| crystal | system | method | remark | longitudinal surface stress along the 5.34 Å edge of the surface cell (negative if compressive) [N/m] | surface stress perpendicular to the 5.34 Å cell edge (tensile positive) [N/m] | surface shear stress magnitude along the 5.34 Å cell vector [N/m] |
|---|---|---|---|---|---|---|
| unsupported (110) thin film of I41/amd anatase TiO2 with a thickness of 4 metal-atom layers | bare surfaces | r2SCAN+rVV10 | not checked against measurements | -1.78 | 0.37 | 0.47 |